Task: estimate the LAK on r²SCAN geometries result for an O atom (bonded to 1 In, 1 Ga and 1 Zn; 2.69 Å from the defect) at an O vacancy holding one H (charge -1; as H on metal; the missing O was bonded to 3 In and 1 Ga; nearest metals In at 2.0 Å, Ga at 2.1 Å, In at 2.2 Å, In at 2.2 Å and Zn at 3.3 Å) in amorphous 3:1:2 indium-gallium-zinc oxide (remark: such values missed their lab check; a learned potential made the glass; it may ionize in a larger cell; metals trap two of the electrons, and in HSE06 such forms are almost never as stable as charge +1).
Answer: ¹⁷O quadrupolar coupling constant C_Q 3.72 MHz

Q: What does transition-state theory with Eckart tunneling on ωB97M-V//ωB97X-D3(BJ) give for the gas-phase protolysis Ta((CH3)3CN)(N(CH3)2)3 + CH3OH → Ta((CH3)3CN)(N(CH3)2)2(CH3O) + HN(CH3)2 (remark: this method missed its lab check on rates; overstated, as the saddle lies below the reactants)?
A: The log10(k∞/k_coll) at 100 °C is -2.9, the log10(k∞/k_coll) at 200 °C is -3.5, the log10(k∞/k_coll) at 300 °C is -3.8 and the log10(k∞/k_coll) at 400 °C is -4.1.

Q: What does r²SCAN on HSE06 geometries give for an oxygen-vacancy complex (O_C–V_C) in cubic diamond (carbon) (charge +1, spin 1/2, about Cs symmetry, nucleus: O with 3 C at 1.54 Å, part of the defect, 2.75 Å from the atom with the most spin) (remark: may be spin-contaminated; in a test radical the isotropic part was over 25% off the all-electron value)?
A: The ¹⁷O Fermi contact term is -1.88 MHz and the uniaxial hyperfine constant b of the oxygen-17 nucleus (A∥ = a + 2b) is -1.68 MHz.

Task: estimate the harmonic transition-state theory on rev-vdW-DF2 result for MoOCl₄(ads) → MoOCl₃(ads) + Cl(ads) on Si-terminated Mo₃Si(110), N(CH₃)₂-precovered at 3.0 nm⁻² (A = 1.35 nm²) (remark: this method missed its lab check on clean surfaces' barriers; the layer rearranges into a higher form than its reference, and a lower one may exist; may be too fast, as any rise to the separated fragments isn't counted).
Answer: log10 k_fwd (s⁻¹) at 200 °C 10.3, log10 k_fwd (s⁻¹) at 300 °C 10.7, log10 k_fwd (s⁻¹) at 400 °C 10.9 and log10 of the reactive uptake coefficient at 300 °C, excluding site blocking by the layer 0.0

Task: estimate the collision theory for hard spheres 5 Å across result for the gas-phase ligand exchange Cu(acac)2 + AlI3 → Cu(acac)I + Al(acac)I2 (acac: acetylacetonate) (remark: not checked against measurements; no saddle was found, and the real rate may be far lower).
Answer: log10 of the upper-bound bimolecular rate constant in cm³/(molecule·s) at 100 °C (high-pressure limit) -9.8, log10 of the upper-bound bimolecular rate constant in cm³/(molecule·s) at 200 °C (high-pressure limit) -9.7, log10 of the upper-bound bimolecular rate constant in cm³/(molecule·s) at 300 °C (high-pressure limit) -9.7 and log10 of the upper-bound bimolecular rate constant in cm³/(molecule·s) at 400 °C (high-pressure limit) -9.6

Task: estimate the LDA result for Mn_Ni at the Σ7 (321)[1̄11] STGB in CsCl-type NiAl (solute concentration per unit boundary area: 1.09 nm⁻²).
Answer: moment on the Mn solute atom 2.75 Bohr magnetons

Task: estimate the HSE06 on r²SCAN geometries result for a Ga atom (bonded to 5 O; 3.72 Å from the defect) at interstitial H (charge +1; as a hydroxyl; nearest metals In at 2.7 Å, In at 2.7 Å, In at 2.8 Å, Ga at 3.1 Å and In at 3.5 Å) in amorphous In-Ga oxide (In:Ga = 3:1) (remark: such values missed their lab check; a learned potential made the glass).
Answer: ⁷¹Ga quadrupole coupling constant (C_Q) 20.0 MHz

Q: What does CCSD(T)//ωB97X-D3(BJ) give for the gas-phase dissociation SbH(iPr)2 → Sb(iPr)2 + H (remark: not checked against measurements)?
A: The BDE at 0 K is 2.82 eV.

Task: estimate the r²SCAN+rVV10 result for the band of the antisymmetric Hf-N stretch of N bonded to two C and Hf (mixed with the rock of CH3 bonded to N; symmetric N-C stretch of CH3 bonded to N; one mode per cell) at the reacting site after the step S-H* + Hf(NMe2)4 → S-Hf(NMe2)3* + HNMe2 on Ge(100)-(2×1):H,SH (one of each per dimer, SH at the same end of every dimer in a row) (simulation cell of 1.3 nm²) (remark: the product may have lower forms).
Answer: mean bond length ⟨r⟩ of the stretching bonds 2.011 Å, interatomic force constant along the bond axis, from the Cartesian Hessian 19.8 eV/Å² and proportion of the band due to the named motion 47 %

Q: What does HSE06 ΔSCF give for a Ga atom (bonded to 3 N at 1.86 to 1.87 Å; 3.2 Å from the defect's centre; 1.4 Å into the GaN from the interface at the Ga face (0001) of GaN) at an O vacancy with added 2 H (charge +4; 1.7 Å into the amorphous Al2O3 from the interface at the Ga face (0001) of GaN) in a stack of GaN(0001)–Al₂O₃ interface structure (remark: atoms' shifts narrowly missed their lab check; one small model of the interface; the glass has partly ordered; includes a wider rearrangement of the stack; the passivant doesn't stay bonded at the defect)?
A: The Ga 2p CLS vs. the same atom with the defect absent is 2.05 eV.

Q: What does r2SCAN give for Al-site Sn at the [11̄0] symmetric tilt Σ3 (112) grain boundary in CsCl-type IrAl (0.88 nm² per solute atom) (remark: not checked against measurements)?
A: The min E_seg vs. substitutional solute in bulk IrAl (E_seg < 0: segregation favored) is -1.01 eV.

Q: What does r2SCAN give for a Ga vacancy near the interface between HfO₂ and GaN(0001) (3.5 Å from interface 1 on the GaN side, GaN (0001) (Ga face) meets HfO₂, 4 N bonded site, EF − E_VBM(GaN) = 0, elemental reference α-Ga) (remark: one site in one model; the defect moves or rebonds away from this site; includes a wider rearrangement of the stack; not checked against measurements)?
A: The ΔEf, charge state +3 is 3.79 eV and the ΔEf, charge state +2 is 4.55 eV.

Task: estimate the r2SCAN result for a Si dangling bond (backed by three Si) with added CH3 near the interface of SiO2 on Si0.75Ge0.25(001) strained to Si (distance from interface 2 into the Si₀.₇₅Ge₀.₂₅: 0.8 Å) (remark: one site in one model; its depth differs with its charge; this method missed its lab check).
Answer: C-H bond distance, charge state 0 1.083 Å, harmonic ν(C-H) at charge state 0 3176 cm⁻¹, C-H stretch wavenumber with anharmonic correction, charge 0 3065 cm⁻¹, harmonic vibrational frequency of the C-D stretch, charge 0 2332 cm⁻¹ and anharmonic ν(C-D), q = 0 2271 cm⁻¹

Q: What does HSE06 give for bismuth substituting for scandium (Bi_Sc) in ScAl₇N₈ [Cm, no. 8] (alloy with an ordered atomic arrangement)?
A: The minimum Bi–N interatomic distance in charge state +2 is 2.05 Å, the off-centre displacement of the Bi atom at charge +2 is 0.03 Å, the minimum Bi–N interatomic distance in charge state +1 is 2.14 Å, the off-centre displacement of the Bi atom at charge +1 is 0.07 Å, the minimum Bi–N interatomic distance in charge state 0 is 2.17 Å and the off-centre displacement of the Bi atom at charge 0 is 0.16 Å.

Task: estimate the r²SCAN + transition-state theory with a kT/h prefactor result for an O vacancy near the SiO₂/polar-GaN interfaces (1.1 Å into the amorphous SiO2 from interface 2, the N face, (000-1), of GaN against SiO2, total charge +1, reaction: Si-H-Si → Si-Si + H on a nearby anion) (remark: one path at one site in one model; not checked against measurements).
Answer: order of magnitude, log10(k/s⁻¹), of the forward rate with zero-point vibrational energy correction at 125 °C -10.5, order of magnitude, log10(k/s⁻¹), of the forward rate with zero-point vibrational energy correction at 400 °C -0.7, log10 of the ZPE-corrected reverse rate constant in s⁻¹ at 125 °C -11.4 and log10 of the ZPE-corrected reverse rate constant in s⁻¹ at 400 °C -1.2

Q: What does HSE06 on r²SCAN geometries give for amorphous SiOₓ (x = 1.5) containing one interstitial W atom (averaged over the lowest-energy site in each cell) (remark: not checked against measurements; the glass is a bond-switching model; charge or spin leaves the guest in some cells; inside a band)?
A: The triple donor level (3+/2+) above Ev is -0.70 eV.